DFT results

compound  space group  system  theory  result
AlGeBO5  Pnnm  -  r2SCAN meta-GGA  theoretical energy band gap 4.13 eV
CaFeAl2  Cmcm  double counting: fixed, bands: pbesol, kelvin: 600  PBEsol+DMFT at 600 K with a fixed double counting, paramagnetic  gap in the paramagnetic DMFT spectral function 0.0 eV; DMFT mass enhancement 2.16; coefficient of the T-linear electronic heat capacity per formula unit in DMFT 25.9 mJ/(mol K²); largest screened local moment along one axis from paramagnetic DMFT 1.21 μ_B; largest equal-time local moment ⟨m_z²⟩^(1/2) from dynamical mean-field theory (DMFT) 1.98 μ_B